{"compound": "perovskite BaTiO3 with 6 Nd for Ba and 6 Al for Ti in 8 formula units", "system": "one quasi-random cell, stress-free", "method": "HSE06 on r2SCAN+rVV10 geometries", "remark": "not checked against measurements; the frozen 4f shell biases this method", "energy of formation from the perovskites, 0.25 BaTiO₃ + 0.75 NdAlO₃ [meV per formula unit]": 177.4}